isolated Re adatom on single-layer WS₂ | r2SCAN+rVV10 (remark: the adatom is metastable, as it's lower once it enters or rearranges the surface) | closest S separation at the energetically most favourable adsorption site 2.23 Å | adsorption height at the most stable site, measured from the clean surface's topmost atom 1.25 Å | q_Bader at the most stable adsorption site 0.58 e | absolute value of the Hirshfeld-projected spin moment on the adatom, most stable site 1.79 μ_B